Task: estimate the PBEsol result for cubic Al3Mn (Pm-3m, #221).
Answer: electronic DOS in a window of about ±0.2 eV centered on the Fermi energy 0.522 states/eV per atom, mean carrier speed at the Fermi energy 4.344 10⁵ m/s, electron spin polarization in an energy window around EF -39.09 %, G_Hill 69.42 GPa, Hill Young's modulus EH 173.9 GPa and C11 190.2 GPa

Q: What does PBEsol give for purple plague (AuAl2) (Fm-3m) (on the lattice of AuGa2)?
A: The electronic DOS in a window of about ±0.2 eV centered on the Fermi energy is 0.308 states/eV per atom, the mean carrier speed at the Fermi energy is 10.90 10⁵ m/s, the G_Hill is 39.49 GPa, the Hill Young's modulus EH is 103.7 GPa, the C11 is 129.2 GPa and the C12 is 73.95 GPa.

Task: estimate the LAK result for TaNbCN (P4/mmm).
Answer: electronic DOS in a window of about ±0.2 eV centered on the Fermi energy 0.382 states/eV per atom and mean carrier speed at the Fermi energy 8.769 10⁵ m/s

Q: What does r²SCAN give for WC-type MoN (P-6m2)?
A: The electronic DOS in a window of about ±0.2 eV centered on the Fermi energy is 0.534 states/eV per atom and the mean carrier speed at the Fermi energy is 6.425 10⁵ m/s.

Task: estimate the PBEsol result for rhombohedral Bi2RuFeO6 (R3, #146) (+1% biaxial strain in the (0001) plane).
Answer: electronic DOS in a window of about ±0.2 eV centered on the Fermi energy 0.667 states/eV per atom, electron spin polarization in an energy window around EF 20.16 %, maximum site-projected spin moment 3.605 μB, strain energy 1.710 meV/atom and ⟨σ∥⟩ (tension positive) 2.441 GPa

Task: estimate the PBE result for GaBSb2 (C2/m).
Answer: electronic DOS in a window of about ±0.2 eV centered on the Fermi energy 0.413 states/eV per atom

Task: estimate the r²SCAN result for tetragonal MnRu6Al (P4/mmm, #123) (remark: doubtful).
Answer: electronic DOS in a window of about ±0.2 eV centered on the Fermi energy 0.934 states/eV per atom, electron spin polarization in an energy window around EF -13.23 % and maximum site-projected spin moment 3.096 μB

Task: estimate the PBE result for tetragonal Pb2BiNbO6 (P4/mmm, #123) (on the lattice of Ba2BiNbO6).
Answer: electronic DOS in a window of about ±0.2 eV centered on the Fermi energy 0.165 states/eV per atom